{"compound": "Nb2Sn2S5Se3", "space_group": "Cm", "method": "DFT-LDA", "volume [Å³ per atom]": 22.1}
{"compound": "boron nitride", "space_group": "F-43m", "system": "-1% isotropic strain within the (001) plane", "method": "HSE06@PBE", "computed band gap [eV]": 5.75, "lab value": "unstrained BN (zincblende, F-43m): band gap = 6.36 eV (298 K)"}
{"compound": "SrBi2Te4", "system": "sheet", "method": "DFT (PBE)", "ionization potential [eV]": 5.55}
{"compound": "CaSn3O4", "system": "free-standing 2D crystal", "method": "SCAN", "remark": "doubtful: it includes the strain energy of another functional's geometry", "energy of formation [eV per atom]": -1.69}